[r²SCAN ΔSCF on r²SCAN+rVV10 geometries] bare a-HfO₂, surface Hf atom (bonded to 6 O; 1.3 Å below the surface's top heavy atom; one of 2 alike) (remark: its lab check passed, but had no case like this; one small patch, and a learned potential made the glass; less sure for a transition metal in a compound): core-level Hf 4f7/2 binding-energy shift (relative to the substrate's own line) = -0.42 eV, initial-state part of the Hf 4f7/2 shift (relative to the substrate's own line) = -0.58 eV, final-state (screening) part of the Hf 4f7/2 shift (relative to the substrate's own line) = 0.16 eV